Computed values

When rhombohedral Sb4SiSe7S in R3m, rhombohedral is calculated with r2SCAN meta-GGA, the computed band gap is 0.8 eV.

We ran r2SCAN meta-GGA on CrB-type yttrium monosilicide(001) (17.1 Å film) and found that its computed band gap is 0.0 eV. Measurements on bulk YSi (Cmcm) find a band gap of 0 eV (metallic, no gap).